{"compound": "beta-Si3N4", "space_group": "P63/m", "system": "neutral N vacancy (site 2 of 2), 28-atom cell, N-rich", "method": "r²SCAN", "formation enthalpy [eV]": 6.09}
{"compound": "CuAlCr4S8", "space_group": "F-43m", "system": "neutral S vacancy (next to 3 Cr and 1 Cu), 28-atom cell, from the pure elements", "method": "MACE-MPA-0 (machine-learned potential)", "formation enthalpy [eV]": 2.75}
{"compound": "C", "space_group": "Fd-3m", "system": "neutral C interstitial, 32-atom cell, from the pure elements", "method": "MEAM (force field)", "formation enthalpy [eV]": 6.59}
{"compound": "MgCd2STe2", "space_group": "No. 119", "system": "neutral Cd monovacancy (V_Cd), 30 atoms per supercell, pure elements as reference", "method": "SevenNet-l3i5 (machine-learned potential)", "formation enthalpy [eV]": 1.86}
{"compound": "ordered CdSn0.5Ge0.5O3", "space_group": "No. 146", "system": "neutral interstitial Cu atom (Cu_i), 40 atoms per supercell, pure elements as reference", "method": "PET-OMat-S+D3(BJ) (machine-learned potential)", "formation enthalpy [eV]": 2.18}
{"compound": "Si3CGe2", "space_group": "No. 119", "system": "neutral C monovacancy (V_C), 30 atoms per supercell, pure elements as reference", "method": "GGA-PBE", "remark": "doubtful: it includes the strain energy of another functional's geometry", "formation enthalpy [eV]": -0.54}
{"compound": "hexagonal WSi2", "system": "neutral Si monovacancy (V_Si), W-rich environment, 27 atoms per supercell", "method": "r²SCAN", "remark": "doubtful: it includes the strain energy of another functional's geometry", "formation enthalpy [eV]": 0.65}
{"compound": "Cd6S5Se", "space_group": "P3m1", "system": "neutral Li interstitial, 36-atom cell, from the pure elements", "method": "GGA-PBE", "remark": "doubtful: it includes the strain energy of another functional's geometry", "formation enthalpy [eV]": 0.15}
{"compound": "ordered Sn0.2Si0.8C", "space_group": "No. 156", "system": "neutral interstitial Li atom (Li_i), 30 atoms per supercell, pure elements as reference", "method": "PBE+D3(BJ)", "remark": "doubtful: it includes the strain energy of another functional's geometry", "formation enthalpy [eV]": 1.66}
{"compound": "Au2PbP2", "space_group": "No. 63", "system": "neutral P monovacancy (V_P), 30 atoms per supercell, pure elements as reference", "method": "GGA-PBEsol", "formation enthalpy [eV]": 2.25}
{"compound": "Cu6GaSn", "space_group": "No. 187", "system": "neutral interstitial H atom (H_i), 24 atoms per supercell, pure elements as reference", "method": "PET-OMAD-S (machine-learned potential)", "formation enthalpy [eV]": 0.30}
{"compound": "Sn2HfGeSi2N8", "space_group": "No. 6", "system": "neutral N monovacancy (V_N) (site 5 of 8), 28 atoms per supercell, pure elements as reference", "method": "GGA-PBE", "remark": "doubtful: it includes the strain energy of another functional's geometry", "formation enthalpy [eV]": 1.39}
{"compound": "ordered Sn0.25Si0.75", "space_group": "No. 156", "system": "neutral Sn monovacancy (V_Sn), Sn-rich environment, 36 atoms per supercell", "method": "SevenNet-0 (machine-learned potential)", "formation enthalpy [eV]": 1.34}
{"compound": "ordered Sn0.25Ge0.25Si0.5O2", "space_group": "No. 44", "system": "neutral interstitial H atom (H_i), 36 atoms per supercell, pure elements as reference", "method": "r²SCAN", "formation enthalpy [eV]": 2.56}
{"compound": "GeS2", "space_group": "No. 72", "system": "neutral S on the Ge site (S_Ge), in-plane strain: -2.4% biaxial, plane: (001), cell size: 36 atoms, μ_Ge at the Ge-rich limit", "method": "SevenNet-0+D3(BJ) (machine-learned potential)", "formation enthalpy [eV]": 3.13}
{"compound": "PtPdGeSi", "space_group": "No. 26", "system": "neutral Pt self-interstitial (Pt_i), 32 atoms per supercell, pure elements as reference", "method": "MACE-MPA-0 (machine-learned potential)", "formation enthalpy [eV]": 1.00}